{"formula": "CdZn2Te3", "sg": "P3m1", "xc": "Stillinger-Weber (force field)", "lowest optical phonon at the zone centre (negative if imaginary) [cm⁻¹]": 44.79}
{"formula": "HfPtPdAu", "sg": "I-4m2", "case": "on the lattice of HfPtPdCu", "xc": "PET-OMAD-S (machine-learned potential)", "lowest optical phonon at the zone centre (negative if imaginary) [cm⁻¹]": 130.3}
{"formula": "HgCd3S2Te2", "sg": "P3m1, trigonal", "xc": "r²SCAN", "lowest optical phonon at the zone centre (negative if imaginary) [cm⁻¹]": 17.35}
{"formula": "Ag2H6N2IBr", "sg": "Pm, monoclinic", "xc": "r2SCAN+D4", "lowest optical phonon at the zone centre (negative if imaginary) [cm⁻¹]": 30.91, "mean electronic relative permittivity": 3.736, "long-wavelength refractive index (mean over directions)": 1.933}